DFT results

When neutral interstitial hydrogen in Mg$_5$AgSn$_4$ (P4/mmm) (40-atom cell, μ$_i$ = μ$_i$(pure element)) is calculated with DFT (r2SCAN), the defect formation enthalpy ΔH$_f$ is 0.62 eV. We ran DFT (r2SCAN) on a neutral aluminum-site vacancy (5-fold site) in Sr$_3$Al$_{11}$ (Immm) (in the aluminum-rich limit, using a cell of 42 atoms) and found that its defect formation enthalpy ΔH$_f$ is 0.85 eV. When a neutral rhodium-site vacancy (site 1 of 3) in Mo$_3$Rh$_5$ (Amm2) (in the molybdenum-rich limit, using a cell of 32 atoms) is calculated with MACE-MPA-0 (machine-learned potential), the defect formation enthalpy ΔH$_f$ is 2.08 eV. We ran MACE-MPA-0 (machine-learned potential) on a neutral O interstitial in SrTeO4 (I41/a) (24-atom cell, from the pure elements) and found that its defect formation enthalpy ΔH$_f$ is 1.18 eV. When a neutral tungsten antisite on the tantalum site in Ta$_3$W$_4$Mo (R3) (32-atom cell, μ$_i$ = μ$_i$(pure element)) is calculated with DFT (r2SCAN), the defect formation enthalpy ΔH$_f$ is 0.16 eV. We ran MS-B86bl on a neutral Ta vacancy in TaMo7 (P4/mmm) (32-atom cell, Ta-rich) (remark: doubtful: it includes the strain energy of another functional's geometry) and found that its defect formation enthalpy ΔH$_f$ is 4.14 eV. When a neutral Ir-on-Ru antisite in Mo5RuIrAl (Pmm2) (32-atom cell, from the pure elements) is calculated with hybrid DFT (HSE06) (remark: doubtful: it includes the strain energy of another functional's geometry), the defect formation enthalpy ΔH$_f$ is -0.13 eV. We ran DFT (r2SCAN) on a neutral N interstitial in TaNbC2 (P-6m2) (32-atom cell, from the pure elements) (remark: doubtful) and found that its defect formation enthalpy ΔH$_f$ is 1.71 eV. We ran MACE-MPA-0+D3(BJ) (machine-learned potential) on a neutral gallium-site vacancy in AgGaSe$_2$O$_8$ (C2/m) (48-atom cell, μ$_i$ = μ$_i$(pure element)) and found that its defect formation enthalpy ΔH$_f$ is 6.68 eV. We ran mBEEF on a neutral native copper interstitial in MoCu$_3$Te$_4$ (P$\bar{4}$3m) (32-atom cell, μ$_i$ = μ$_i$(pure element)) (remark: doubtful: it includes the strain energy of another functional's geometry) and found that its defect formation enthalpy ΔH$_f$ is 0.70 eV. We ran r2SCAN-L on a neutral Ga interstitial in Hf2In4Ga (P4/mbm) (28-atom cell, from the pure elements) and found that its defect formation enthalpy ΔH$_f$ is 0.76 eV. When a neutral lanthanum-site vacancy (10-fold site) in La$_8$Ge$_5$Bi (I$\bar{4}$) (28-atom cell, μ$_i$ = μ$_i$(pure element)) is calculated with DFT (r2SCAN), the defect formation enthalpy ΔH$_f$ is 2.58 eV. We ran LDA+SOC on a neutral tin-site vacancy (next to 1 Se and 5 Te) in Pb$_3$Sn$_3$SeTe$_5$ (P2/m) (24-atom cell, μ$_i$ = μ$_i$(pure element)) (remark: doubtful: it includes the strain energy of another functional's geometry) and found that its defect formation enthalpy ΔH$_f$ is 1.19 eV. When a neutral iridium-site vacancy (site 3 of 3) in Ca$_2$Ir$_4$ZnGe$_3$ (P$\bar{4}$m2) (30-atom cell, μ$_i$ = μ$_i$(pure element)) is calculated with BEEF-vdW (remark: doubtful: it includes the strain energy of another functional's geometry), the defect formation enthalpy ΔH$_f$ is 0.55 eV. We ran DFT-PBEsol on a neutral aluminum-site vacancy (site 1 of 7) in Al$_7$P$_3$As$_4$ (R3m) (56-atom cell, μ$_i$ = μ$_i$(pure element)) (remark: doubtful) and found that its defect formation enthalpy ΔH$_f$ is 4.03 eV. When a neutral sulfur-site vacancy (next to 2 Ti and 1 W) in Ti$_2$WMoS$_8$ (Pmm2) (24-atom cell, μ$_i$ = μ$_i$(pure element)) is calculated with r2SCAN+SOC (remark: doubtful: it includes the strain energy of another functional's geometry), the defect formation enthalpy ΔH$_f$ is 1.84 eV. We ran DFT (r2SCAN) on a neutral Sr-on-La antisite in SrLa2Ni9 (R-3m) (36-atom cell, from the pure elements) (remark: doubtful) and found that its defect formation enthalpy ΔH$_f$ is 1.17 eV. We ran hybrid DFT (HSE06) on a neutral antimony-site vacancy in CuSnSb (P3m1) (27-atom cell, μ$_i$ = μ$_i$(pure element)) (remark: doubtful: it includes the strain energy of another functional's geometry) and found that its defect formation enthalpy ΔH$_f$ is 1.12 eV. When a neutral phosphorus-site vacancy (site 2 of 4) in HfZr$_3$P$_4$ (P3m1) (32-atom cell, μ$_i$ = μ$_i$(pure element)) is calculated with AM05 (remark: doubtful: it includes the strain energy of another functional's geometry), the defect formation enthalpy ΔH$_f$ is 3.86 eV. When neutral interstitial nitrogen in ScHf$_3$Te$_8$ (C2/m) (24-atom cell, μ$_i$ = μ$_i$(pure element)) is calculated with r2SCAN+rVV10 (remark: doubtful: it includes the strain energy of another functional's geometry), the defect formation enthalpy ΔH$_f$ is 0.33 eV. When a neutral molybdenum antisite on the tungsten site (next to 6 Nb and 2 W) in Nb$_3$W$_3$Mo$_2$ (R$\bar{3}$m) (32-atom cell, μ$_i$ = μ$_i$(pure element)) is calculated with DFT (r2SCAN), the defect formation enthalpy ΔH$_f$ is -0.16 eV. When a neutral C interstitial in Ta2VMoC2 (P3m1) (24-atom cell, from the pure elements) is calculated with r2SCAN+SOC (remark: doubtful: it includes the strain energy of another functional's geometry), the defect formation enthalpy ΔH$_f$ is -0.18 eV. We ran DFT (r2SCAN) on a neutral Ga-on-Al antisite in Ga3AlP4 (I212121) (32-atom cell, from the pure elements) and found that its defect formation enthalpy ΔH$_f$ is 0.43 eV. When neutral interstitial carbon in Pt$_2$NiAgCu$_8$ (P2/m) (24-atom cell, μ$_i$ = μ$_i$(pure element)) is calculated with PET-OMat-S (machine-learned potential), the defect formation enthalpy ΔH$_f$ is 1.48 eV. When a neutral tin antisite on the zirconium site (4-fold site) in Zr$_6$AuSn$_2$ (P31m) (27-atom cell, μ$_i$ = μ$_i$(pure element)) is calculated with DFT (r2SCAN), the defect formation enthalpy ΔH$_f$ is 0.26 eV. We ran DFT (r2SCAN) on a neutral Zr vacancy in ScZr2ZnN (P4/mmm) (30-atom cell, from the pure elements) and found that its defect formation enthalpy ΔH$_f$ is 2.11 eV. We ran rMS-RPBEl on a neutral boron-site vacancy (3-fold site) in CaW$_2$B$_6$ (Immm) (27-atom cell, μ$_i$ = μ$_i$(pure element)) (remark: doubtful: it includes the strain energy of another functional's geometry) and found that its defect formation enthalpy ΔH$_f$ is 2.69 eV. We ran DFT (r2SCAN) on a neutral antimony-site vacancy (site 1 of 4) in In$_3$AsSb$_2$ (P3m1) (36-atom cell, μ$_i$ = μ$_i$(pure element)) (remark: doubtful) and found that its defect formation enthalpy ΔH$_f$ is 2.51 eV. We ran DFT (r2SCAN) on a neutral indium-site vacancy (site 1 of 2) in In$_2$Ga$_3$P$_4$Sb (P1) (30-atom cell, μ$_i$ = μ$_i$(pure element)) (remark: doubtful) and found that its defect formation enthalpy ΔH$_f$ is 3.83 eV. When a neutral In vacancy (next to 2 As and 2 P) in In5N2PAs2 (Imm2) (30-atom cell, from the pure elements) is calculated with hybrid DFT (HSE06) (remark: doubtful: it includes the strain energy of another functional's geometry), the defect formation enthalpy ΔH$_f$ is 3.98 eV. When a neutral aluminum-site vacancy (site 2 of 2) in Ga$_3$Al$_4$As$_7$ (Imm2) (28-atom cell, μ$_i$ = μ$_i$(pure element)) is calculated with DFT (LDA) (remark: doubtful: it includes the strain energy of another functional's geometry), the defect formation enthalpy ΔH$_f$ is 4.05 eV. We ran MACE-MPA-0 (machine-learned potential) on neutral interstitial hydrogen in Ta$_6$CoSn$_2$ (P31m) (27-atom cell, μ$_i$ = μ$_i$(pure element)) (remark: doubtful) and found that its defect formation enthalpy ΔH$_f$ is -0.48 eV.